Computed values

PBEsol run on Cd3Zn2Te5 (Imm2, no. 44) finished: lowest zone-centre optic mode frequency (negative when imaginary) = 30.76 1/cm
PET-OMat-S (machine-learned potential) run on ScNbIn (I4mm, no. 107) finished: lowest zone-centre optic mode frequency (negative when imaginary) = 146.8 1/cm
PBEsol run on PSN (P4/mmm, no. 123) finished: lowest zone-centre optic mode frequency (negative when imaginary) = -194.4 1/cm
HSE06 run on WRh (Pmma), +1.2% biaxial strain in the (010) plane finished: lowest zone-centre optic mode frequency (negative when imaginary) = 38.61 1/cm
PBEsol run on KHClI (Pm) finished: lowest zone-centre optic mode frequency (negative when imaginary) = 45.46 1/cm, mean electronic dielectric constant ε∞ = 2.589, directionally averaged long-wavelength refractive index = 1.609
HSE06 run on niobium metal (Fddd, no. 70), under an applied pressure of 6 GPa finished: lowest zone-centre optic mode frequency (negative when imaginary) = 12.19 1/cm
r2SCAN run on bismuth oxytelluride (I4/mmm, no. 139), +1% strain applied along the [001] axis finished: lowest zone-centre optic mode frequency (negative when imaginary) = 20.29 1/cm
PBEsol run on Ti4RuAlC2 (P-6m2) finished: lowest zone-centre optic mode frequency (negative when imaginary) = 75.47 1/cm, phonon contribution to the basal-plane electrical resistivity at 300 K = 52.60 μΩ·cm, phonon-limited resistivity along the c axis at 300 K = 79.43 μΩ·cm, electron-phonon interaction constant lambda = 0.591, electronic mean free path ℓ at 300 K = 2.749 nm